Crystal & System & Method & Remark & Result \\
\hline
hydrogen interstitial in low-density a-InGaZnO₄ with a density of 4.75 g cm⁻³ & mean over samples & HSE06 (relaxed in HSE06) + transition-state theory with r2SCAN prefactors & a learned potential made the glass; the activation energy is too high, to judge by measurements & log10 D (cm²/s) at 100 °C, q = +1 -21.8; log10 D (cm²/s) at 200 °C, q = +1 -17.5; log10 D (cm²/s) at 300 °C, q = +1 -14.7; log10 D (cm²/s) at 400 °C, q = +1 -12.8 \\
an isolated pair of neutral He and Ga atoms & lowest electronic state found, head-on collision, by centre-of-mass energy & scalar-relativistic LDA & not checked against measurements & distance of closest approach at 1000 eV 0.2272 Å; distance of closest approach at 3000 eV 0.128 Å \\